DFT results

indium zinc oxide (amorphous, 1 In per 5 Zn), O atom (bonded to 4 Zn; 3.73 Å from the defect) at an O vacancy (charge +2; the missing O was bonded to 4 Zn; nearest metals Zn at 1.7 Å, Zn at 2.1 Å, Zn at 2.9 Å, Zn at 2.9 Å and Zn at 3.0 Å) by r2SCAN (remark: not checked against measurements; a learned potential made the glass; without the cell's charged background, about 0.2 eV higher per unit of positive charge; with the core hole its sign may differ) -> initial-state ΔBE(O 1s) vs. the O mean in the defect-free film -0.29 eV, initial-state ΔBE(O 1s) vs. the same atom without the defect -0.36 eV
indium gallium oxide (amorphous, 1 In per 5 Ga), O atom (bonded to 3 Ga; 3.76 Å from the defect) at interstitial H (charge -1; as a hydroxyl; nearest metals Ga at 2.4 Å, Ga at 2.4 Å, In at 2.5 Å, In at 2.6 Å and Ga at 3.0 Å) by r2SCAN (remark: not checked against measurements; a learned potential made the glass; metals trap two of the electrons, and in HSE06 such forms are almost never as stable as charge +1; without the cell's charged background, about 0.2 eV higher per unit of positive charge; with the core hole its sign may differ) -> initial-state ΔBE(O 1s) vs. the O mean in the defect-free film -0.39 eV, initial-state ΔBE(O 1s) vs. the same atom without the defect 0.22 eV
glassy InGaZnO$_4$, O atom (neighbours Zn at 2.04 Å (which has 4 O), In at 2.08 Å (4 O), In at 2.29 Å (6 O), In at 2.45 Å (5 O); 2.83 Å from the defect) at an O vacancy holding one H (charge +1; as H on metal; the missing O was bonded to 1 In and 2 Zn; nearest metals Zn at 2.0 Å, In at 2.1 Å, Zn at 2.3 Å, Ga at 2.8 Å and Ga at 3.0 Å) by r2SCAN (remark: not checked against measurements; a learned potential made the glass; without the cell's charged background, about 0.2 eV higher per unit of positive charge; with the core hole its sign may differ) -> initial-state ΔBE(O 1s) vs. the O mean in the defect-free film 0.08 eV, initial-state ΔBE(O 1s) vs. the same atom without the defect 0.40 eV
amorphous In-Ga-Zn-O (In:Ga:Zn = 1:1:4), O atom (bonded to 1 Ga and 2 Zn; 3.63 Å from the defect) at an O vacancy (charge +2; the missing O was bonded to 1 In and 3 Zn; nearest metals In at 2.0 Å, Zn at 2.4 Å, Zn at 2.4 Å, Zn at 2.5 Å and Zn at 3.1 Å) by r2SCAN (remark: not checked against measurements; a learned potential made the glass; without the cell's charged background, about 0.2 eV higher per unit of positive charge; with the core hole its sign may differ) -> initial-state ΔBE(O 1s) vs. the O mean in the defect-free film 0.01 eV, initial-state ΔBE(O 1s) vs. the same atom without the defect 0.27 eV
indium zinc oxide (amorphous, 1 In per 3 Zn), O atom (bonded to 2 In and 1 Zn; 3.55 Å from the defect) at an O vacancy holding one H (charge -1; as H on metal; the missing O was bonded to 2 In and 2 Zn; nearest metals Zn at 1.8 Å, In at 2.0 Å, In at 2.3 Å, Zn at 2.4 Å and Zn at 3.3 Å) by r2SCAN (remark: not checked against measurements; a learned potential made the glass; it may ionize in a larger cell; metals trap two of the electrons, and in HSE06 such forms are almost never as stable as charge +1; without the cell's charged background, about 0.2 eV higher per unit of positive charge; with the core hole its sign may differ) -> initial-state ΔBE(O 1s) vs. the O mean in the defect-free film -0.61 eV, initial-state ΔBE(O 1s) vs. the same atom without the defect 0.13 eV
amorphous In-Ga-Zn-O (In:Ga:Zn = 2:1:3), O atom (bonded to 2 In and 2 Zn; 2.95 Å from the defect) at an O vacancy holding one H (charge -1; as H on metal; the missing O was bonded to 2 In and 1 Zn; nearest metals Zn at 1.8 Å, In at 2.1 Å, In at 2.3 Å, In at 3.3 Å and In at 3.4 Å) by r2SCAN (remark: not checked against measurements; a learned potential made the glass; metals trap two of the electrons, and in HSE06 such forms are almost never as stable as charge +1; includes a lasting rearrangement of the glass; without the cell's charged background, about 0.2 eV higher per unit of positive charge; with the core hole its sign may differ) -> initial-state ΔBE(O 1s) vs. the O mean in the defect-free film -0.10 eV, initial-state ΔBE(O 1s) vs. the same atom without the defect 0.13 eV
amorphous In-Ga-Zn-O (In:Ga:Zn = 1:4:1), O atom (bonded to 2 In and 2 Ga; 3.34 Å from the defect) at interstitial H (charge -1; as H on metal; nearest metals In at 1.9 Å, In at 2.0 Å, Zn at 2.8 Å, In at 2.9 Å and Ga at 3.2 Å) by r2SCAN (remark: not checked against measurements; a learned potential made the glass; usually not the lowest form at this charge; without the cell's charged background, about 0.2 eV higher per unit of positive charge; with the core hole its sign may differ) -> initial-state ΔBE(O 1s) vs. the O mean in the defect-free film 0.24 eV, initial-state ΔBE(O 1s) vs. the same atom without the defect -0.33 eV
amorphous In-Ga-Zn-O (In:Ga:Zn = 5:1:6), O atom (bonded to 3 In; 3.79 Å from the defect) at an O vacancy (charge +2; the missing O was bonded to 4 In; nearest metals In at 1.8 Å, In at 2.2 Å, In at 2.2 Å, In at 2.8 Å and In at 3.6 Å) by r2SCAN (remark: not checked against measurements; a learned potential made the glass; includes a lasting rearrangement of the glass; without the cell's charged background, about 0.2 eV higher per unit of positive charge; with the core hole its sign may differ) -> initial-state ΔBE(O 1s) vs. the O mean in the defect-free film -0.28 eV, initial-state ΔBE(O 1s) vs. the same atom without the defect 0.08 eV
amorphous In-Ga-Zn-O (In:Ga:Zn = 2:2:1), O atom (bonded to 1 In, 1 Ga and 2 Zn; 3.39 Å from the defect) at interstitial H (charge +1; as a hydroxyl; nearest metals Ga at 2.3 Å, Ga at 2.4 Å, Ga at 2.6 Å, Zn at 2.7 Å and In at 2.7 Å) by r2SCAN (remark: not checked against measurements; a learned potential made the glass; without the cell's charged background, about 0.2 eV higher per unit of positive charge; with the core hole its sign may differ) -> initial-state ΔBE(O 1s) vs. the O mean in the defect-free film 0.29 eV, initial-state ΔBE(O 1s) vs. the same atom without the defect -0.03 eV
amorphous In-Ga-Zn-O (In:Ga:Zn = 3:1:2), O atom (bonded to 2 In and 1 Ga; 3.35 Å from the defect) at an O vacancy (charge 0; the missing O was bonded to 1 In and 3 Zn; nearest metals In at 1.7 Å, Zn at 2.0 Å, Zn at 2.3 Å, Zn at 2.5 Å and Zn at 3.4 Å) by r2SCAN (remark: not checked against measurements; a learned potential made the glass; it may ionize in a larger cell; with the core hole its sign may differ) -> initial-state ΔBE(O 1s) vs. the O mean in the defect-free film -0.06 eV, initial-state ΔBE(O 1s) vs. the same atom without the defect -0.10 eV
amorphous In-Ga-Zn-O (In:Ga:Zn = 3:1:1), O atom (bonded to 2 In and 1 Ga; to 3 In without the defect; 3.32 Å from the defect) at interstitial H (charge -1; as a hydroxyl; nearest metals Ga at 2.3 Å, In at 2.5 Å, In at 2.5 Å, In at 2.8 Å and Ga at 2.9 Å) by r2SCAN (remark: not checked against measurements; a learned potential made the glass; it may ionize in a larger cell; metals trap two of the electrons, and in HSE06 such forms are almost never as stable as charge +1; includes a lasting rearrangement of the glass; without the cell's charged background, about 0.2 eV higher per unit of positive charge; with the core hole its sign may differ) -> initial-state ΔBE(O 1s) vs. the O mean in the defect-free film -0.22 eV, initial-state ΔBE(O 1s) vs. the same atom without the defect 0.25 eV
amorphous In-Ga oxide (In:Ga = 1:1), O atom (bonded to 2 In and 1 Ga; 3.02 Å from the defect) at interstitial H (charge -1; as a hydroxyl; nearest metals In at 2.4 Å, Ga at 2.5 Å, In at 2.5 Å, In at 2.7 Å and Ga at 3.0 Å) by r2SCAN (remark: not checked against measurements; a learned potential made the glass; metals trap two of the electrons, and in HSE06 such forms are almost never as stable as charge +1; includes a lasting rearrangement of the glass; without the cell's charged background, about 0.2 eV higher per unit of positive charge; with the core hole its sign may differ) -> initial-state ΔBE(O 1s) vs. the O mean in the defect-free film -0.54 eV, initial-state ΔBE(O 1s) vs. the same atom without the defect -0.32 eV
amorphous In2O3, O atom (bonded to 3 In; 1.99 Å from the defect) at interstitial H (charge +1; as a hydroxyl; nearest metals In at 2.7 Å, In at 2.8 Å, In at 3.1 Å, In at 3.2 Å and In at 3.2 Å) by r2SCAN (remark: not checked against measurements; a learned potential made the glass; includes a lasting rearrangement of the glass; without the cell's charged background, about 0.2 eV higher per unit of positive charge; with the core hole its sign may differ) -> initial-state ΔBE(O 1s) vs. the O mean in the defect-free film 0.00 eV, initial-state ΔBE(O 1s) vs. the same atom without the defect 0.41 eV
amorphous In-Ga-Zn-O (In:Ga:Zn = 2:1:1), O atom (bonded to 2 In and 2 Ga; to 1 In and 2 Ga without the defect; 3.03 Å from the defect) at interstitial H (charge -1; as a hydroxyl; nearest metals Ga at 2.5 Å, Ga at 2.6 Å, In at 2.8 Å, Ga at 3.1 Å and Ga at 3.1 Å) by r2SCAN (remark: not checked against measurements; a learned potential made the glass; it may ionize in a larger cell; metals trap two of the electrons, and in HSE06 such forms are almost never as stable as charge +1; includes a lasting rearrangement of the glass; without the cell's charged background, about 0.2 eV higher per unit of positive charge; with the core hole its sign may differ) -> initial-state ΔBE(O 1s) vs. the O mean in the defect-free film -0.10 eV, initial-state ΔBE(O 1s) vs. the same atom without the defect 0.01 eV
amorphous In-Zn oxide (In:Zn = 2:1), O atom (bonded to 3 In and 1 Zn; 2.18 Å from the defect) at interstitial H (charge -1; as a hydroxyl; nearest metals Zn at 2.6 Å, In at 2.7 Å, In at 2.8 Å, Zn at 2.9 Å and In at 3.1 Å) by r2SCAN (remark: not checked against measurements; a learned potential made the glass; it may ionize in a larger cell; metals trap two of the electrons, and in HSE06 such forms are almost never as stable as charge +1; without the cell's charged background, about 0.2 eV higher per unit of positive charge; with the core hole its sign may differ) -> initial-state ΔBE(O 1s) vs. the O mean in the defect-free film -0.31 eV, initial-state ΔBE(O 1s) vs. the same atom without the defect -0.10 eV
gallium zinc oxide (amorphous, 1 Ga per 5 Zn), O atom (bonded to 1 Ga and 2 Zn; 3.00 Å from the defect) at interstitial H (charge -1; as a hydroxyl; nearest metals Zn at 2.5 Å, Zn at 2.6 Å, Zn at 2.7 Å, Zn at 3.0 Å and Zn at 3.0 Å) by r2SCAN (remark: not checked against measurements; a learned potential made the glass; it may ionize in a larger cell; metals trap two of the electrons, and in HSE06 such forms are almost never as stable as charge +1; without the cell's charged background, about 0.2 eV higher per unit of positive charge; with the core hole its sign may differ) -> initial-state ΔBE(O 1s) vs. the O mean in the defect-free film -0.47 eV, initial-state ΔBE(O 1s) vs. the same atom without the defect -0.02 eV
amorphous In-Ga-Zn-O (In:Ga:Zn = 5:1:3), O atom (bonded to 2 In and 1 Zn; 3.10 Å from the defect) at interstitial H (charge -1; as H on metal; nearest metals In at 1.9 Å, In at 2.1 Å, Ga at 2.2 Å, Zn at 3.0 Å and Zn at 3.1 Å) by r2SCAN (remark: not checked against measurements; a learned potential made the glass; usually not the lowest form at this charge; without the cell's charged background, about 0.2 eV higher per unit of positive charge; with the core hole its sign may differ) -> initial-state ΔBE(O 1s) vs. the O mean in the defect-free film -0.58 eV, initial-state ΔBE(O 1s) vs. the same atom without the defect 0.02 eV
amorphous In-Zn oxide (In:Zn = 5:1), O atom (bonded to 3 In and 1 Zn; 2.91 Å from the defect) at an O vacancy (charge 0; the missing O was bonded to 3 In and 1 Zn; nearest metals In at 1.8 Å, Zn at 2.4 Å, In at 2.6 Å, In at 2.7 Å and In at 3.0 Å) by r2SCAN (remark: not checked against measurements; a learned potential made the glass; it may ionize in a larger cell; with the core hole its sign may differ) -> initial-state ΔBE(O 1s) vs. the O mean in the defect-free film 0.36 eV, initial-state ΔBE(O 1s) vs. the same atom without the defect 0.25 eV
indium zinc oxide (amorphous, 1 In per 1 Zn), O atom (bonded to 3 In; 2.98 Å from the defect) at an O vacancy (charge 0; the missing O was bonded to 1 In and 3 Zn; nearest metals Zn at 1.5 Å, Zn at 1.7 Å, Zn at 1.7 Å, Zn at 2.7 Å and In at 3.0 Å) by r2SCAN (remark: not checked against measurements; a learned potential made the glass; it may ionize in a larger cell; includes a lasting rearrangement of the glass; with the core hole its sign may differ) -> initial-state ΔBE(O 1s) vs. the O mean in the defect-free film -0.03 eV, initial-state ΔBE(O 1s) vs. the same atom without the defect -0.17 eV
indium gallium oxide (amorphous, 2 In per 1 Ga), O atom (bonded to 2 In and 1 Ga; 3.21 Å from the defect) at an O vacancy (charge 0; the missing O was bonded to 2 In and 1 Ga; nearest metals In at 1.5 Å, In at 1.8 Å, Ga at 1.9 Å, Ga at 3.5 Å and In at 3.6 Å) by r2SCAN (remark: not checked against measurements; a learned potential made the glass; with the core hole its sign may differ) -> initial-state ΔBE(O 1s) vs. the O mean in the defect-free film -0.48 eV, initial-state ΔBE(O 1s) vs. the same atom without the defect -0.12 eV
amorphous In-Ga-Zn oxide (In:Ga:Zn = 3:2:1), O atom (bonded to 1 In and 2 Ga; to 2 In and 2 Ga without the defect; 1.96 Å from the defect) at interstitial H (charge -1; as a hydroxyl; nearest metals Zn at 2.5 Å, Ga at 2.5 Å, In at 2.7 Å, In at 2.8 Å and Ga at 3.0 Å) by r2SCAN (remark: not checked against measurements; a learned potential made the glass; metals trap two of the electrons, and in HSE06 such forms are almost never as stable as charge +1; without the cell's charged background, about 0.2 eV higher per unit of positive charge; with the core hole its sign may differ) -> initial-state ΔBE(O 1s) vs. the O mean in the defect-free film 0.41 eV, initial-state ΔBE(O 1s) vs. the same atom without the defect 0.04 eV
amorphous In-Ga-Zn-O (In:Ga:Zn = 1:3:6), O atom (bonded to 1 Ga and 2 Zn; 3.16 Å from the defect) at an O vacancy (charge +2; the missing O was bonded to 1 In and 2 Zn; nearest metals In at 2.3 Å, Zn at 2.6 Å, Zn at 2.9 Å, Zn at 2.9 Å and Zn at 3.1 Å) by r2SCAN (remark: not checked against measurements; a learned potential made the glass; without the cell's charged background, about 0.2 eV higher per unit of positive charge; with the core hole its sign may differ) -> initial-state ΔBE(O 1s) vs. the O mean in the defect-free film -0.14 eV, initial-state ΔBE(O 1s) vs. the same atom without the defect 0.12 eV
indium gallium oxide (amorphous, 3 In per 1 Ga), O atom (bonded to 4 In; 2.82 Å from the defect) at interstitial H (charge +1; as a hydroxyl; nearest metals In at 2.5 Å, In at 2.7 Å, In at 2.7 Å, In at 2.9 Å and In at 3.0 Å) by r2SCAN (remark: not checked against measurements; a learned potential made the glass; includes a lasting rearrangement of the glass; without the cell's charged background, about 0.2 eV higher per unit of positive charge; with the core hole its sign may differ) -> initial-state ΔBE(O 1s) vs. the O mean in the defect-free film 0.33 eV, initial-state ΔBE(O 1s) vs. the same atom without the defect -0.13 eV
amorphous In-Ga-Zn oxide (In:Ga:Zn = 2:1:2), O atom (bonded to 2 In, 1 Ga and 1 Zn; 3.47 Å from the defect) at interstitial H (charge -1; as a hydroxyl; nearest metals Ga at 2.3 Å, In at 2.4 Å, In at 2.6 Å, Zn at 2.7 Å and In at 2.9 Å) by r2SCAN (remark: not checked against measurements; a learned potential made the glass; metals trap two of the electrons, and in HSE06 such forms are almost never as stable as charge +1; without the cell's charged background, about 0.2 eV higher per unit of positive charge; with the core hole its sign may differ) -> initial-state ΔBE(O 1s) vs. the O mean in the defect-free film -0.26 eV, initial-state ΔBE(O 1s) vs. the same atom without the defect 0.05 eV
amorphous Ga2O3, O atom (bonded to 3 Ga; 2.31 Å from the defect) at an O vacancy holding one H (charge -1; as H on metal; the missing O was bonded to 4 Ga; nearest metals Ga at 1.9 Å, Ga at 2.1 Å, Ga at 2.2 Å, Ga at 2.3 Å and Ga at 3.2 Å) by r2SCAN (remark: not checked against measurements; a learned potential made the glass; metals trap two of the electrons, and in HSE06 such forms are almost never as stable as charge +1; without the cell's charged background, about 0.2 eV higher per unit of positive charge; with the core hole its sign may differ) -> initial-state ΔBE(O 1s) vs. the O mean in the defect-free film -0.11 eV, initial-state ΔBE(O 1s) vs. the same atom without the defect 0.64 eV
amorphous Ga-Zn oxide (Ga:Zn = 1:2), O atom (bonded to 1 Ga and 2 Zn; 3.57 Å from the defect) at interstitial H (charge -1; as a hydroxyl; nearest metals Ga at 2.3 Å, Zn at 2.4 Å, Ga at 2.7 Å, Ga at 2.8 Å and Zn at 2.9 Å) by r2SCAN (remark: not checked against measurements; a learned potential made the glass; metals trap two of the electrons, and in HSE06 such forms are almost never as stable as charge +1; without the cell's charged background, about 0.2 eV higher per unit of positive charge; with the core hole its sign may differ) -> initial-state ΔBE(O 1s) vs. the O mean in the defect-free film -0.22 eV, initial-state ΔBE(O 1s) vs. the same atom without the defect 0.07 eV
amorphous Ga-Zn oxide (Ga:Zn = 2:1), O atom (bonded to 1 Ga and 3 Zn; 3.73 Å from the defect) at interstitial H (charge +1; as a hydroxyl; nearest metals Ga at 2.4 Å, Zn at 2.5 Å, Zn at 2.5 Å, Ga at 2.7 Å and Ga at 2.8 Å) by r2SCAN (remark: not checked against measurements; a learned potential made the glass; without the cell's charged background, about 0.2 eV higher per unit of positive charge; with the core hole its sign may differ) -> initial-state ΔBE(O 1s) vs. the O mean in the defect-free film 0.07 eV, initial-state ΔBE(O 1s) vs. the same atom without the defect 0.10 eV
amorphous In-Ga-Zn oxide (In:Ga:Zn = 10:1:1), O atom (bonded to 4 In; 3.86 Å from the defect) at interstitial H (charge +1; as a hydroxyl; nearest metals In at 2.5 Å, In at 2.6 Å, In at 2.6 Å, In at 2.9 Å and In at 3.1 Å) by r2SCAN (remark: not checked against measurements; a learned potential made the glass; without the cell's charged background, about 0.2 eV higher per unit of positive charge; with the core hole its sign may differ) -> initial-state ΔBE(O 1s) vs. the O mean in the defect-free film -0.25 eV, initial-state ΔBE(O 1s) vs. the same atom without the defect -0.05 eV
amorphous In-Ga-Zn-O (In:Ga:Zn = 1:3:2), O atom (bonded to 2 Ga and 1 Zn; 3.62 Å from the defect) at an O vacancy holding two H (charge +2; as one H on metal and a hydroxyl; the missing O was bonded to 2 Ga and 1 Zn; nearest metals Ga at 1.9 Å, Ga at 2.0 Å, Zn at 2.9 Å, Ga at 3.3 Å and Ga at 3.3 Å) by r2SCAN (remark: not checked against measurements; a learned potential made the glass; without the cell's charged background, about 0.2 eV higher per unit of positive charge; with the core hole its sign may differ) -> initial-state ΔBE(O 1s) vs. the O mean in the defect-free film 0.01 eV, initial-state ΔBE(O 1s) vs. the same atom without the defect 0.31 eV
amorphous In-Ga-Zn-O (In:Ga:Zn = 1:2:1), O atom (bonded to 1 In, 1 Ga and 1 Zn; 3.50 Å from the defect) at an O vacancy (charge +2; the missing O was bonded to 3 In; nearest metals In at 2.3 Å, In at 2.5 Å, In at 2.7 Å, Ga at 3.3 Å and Ga at 3.9 Å) by r2SCAN (remark: not checked against measurements; a learned potential made the glass; without the cell's charged background, about 0.2 eV higher per unit of positive charge; with the core hole its sign may differ) -> initial-state ΔBE(O 1s) vs. the O mean in the defect-free film -0.03 eV, initial-state ΔBE(O 1s) vs. the same atom without the defect -0.07 eV
amorphous In-Ga-Zn-O (In:Ga:Zn = 2:3:1), O atom (bonded to 1 In and 2 Ga; 2.62 Å from the defect) at an O vacancy holding one H (charge +1; as H on metal; the missing O was bonded to 1 In and 2 Ga; nearest metals Ga at 1.7 Å, In at 2.0 Å, Ga at 2.8 Å, Ga at 2.9 Å and Ga at 3.3 Å) by r2SCAN (remark: not checked against measurements; a learned potential made the glass; without the cell's charged background, about 0.2 eV higher per unit of positive charge; with the core hole its sign may differ) -> initial-state ΔBE(O 1s) vs. the O mean in the defect-free film 0.29 eV, initial-state ΔBE(O 1s) vs. the same atom without the defect 0.23 eV
amorphous In-Ga-Zn oxide (In:Ga:Zn = 1:1:2), O atom (bonded to 1 In, 1 Ga and 1 Zn; to 1 In, 1 Ga and 2 Zn without the defect; 1.81 Å from the defect) at an O vacancy holding two H (charge +2; as one H on metal and a hydroxyl; the missing O was bonded to 1 In, 1 Ga and 2 Zn; nearest metals In at 2.0 Å, Zn at 2.2 Å, Zn at 2.4 Å, Ga at 2.6 Å and Zn at 3.5 Å) by r2SCAN (remark: not checked against measurements; a learned potential made the glass; includes a lasting rearrangement of the glass; without the cell's charged background, about 0.2 eV higher per unit of positive charge; with the core hole its sign may differ) -> initial-state ΔBE(O 1s) vs. the O mean in the defect-free film 0.16 eV, initial-state ΔBE(O 1s) vs. the same atom without the defect 0.03 eV